Simulation summary

| Crystal | Case | Method | Shortest W–C distance around W (×4) [angstrom] | W–C bond-stretching stiffness for each of the 4 C atoms closest to W [eV/Å²] |
|---|---|---|---|---|
| diamond (carbon) | W substitutional, neutral defect with 2 unpaired electrons | r2SCAN | 1.87 | 35.8 |